First-principles data

At the r2SCAN level, an O substitutional on S next to a Se substitutional on S in 2H-molybdenum disulfide (P6$_3$/mmc) shows a binding energy (positive if they attract) (O_S(0) + Se_S(0) → O_S–Se_S(0)) of 0.02 eV.
At the HSE06 level, S vacancy in BiScS3 (P21/m) (site 2e at 0.73 0.25 0.97) (remark: further charges may be stable) shows a transition level above valence band (+2/0) of 0.83 eV and a transition level below conduction band (+2/0) of 0.99 eV.